We ran r²SCAN on Ce₂Si₇ (space group Cmmm) and found that its plasma frequency is 3.89 eV, its root mean square (RMS) electron velocity on the Fermi surface is 3.67 ×10⁵ m/s, its figure of merit ρ0λ is 13.0 ×10⁻¹⁶ Ω m², its minimum plasma frequency is 3.56 eV, its maximum plasma energy ħω_p is 4.26 eV and its product of bulk resistivity and mean free path (ρ0λ) along the optimal axis is 11.0 ×10⁻¹⁶ Ω m². We ran r²SCAN on SrRhSb (space group Pnma) and found that its plasma frequency is 3.32 eV, its root mean square (RMS) electron velocity on the Fermi surface is 4.05 ×10⁵ m/s, its figure of merit ρ0λ is 19.3 ×10⁻¹⁶ Ω m², its minimum plasma frequency is 2.86 eV, its maximum plasma energy ħω_p is 3.99 eV and its product of bulk resistivity and mean free path (ρ0λ) along the optimal axis is 14.1 ×10⁻¹⁶ Ω m².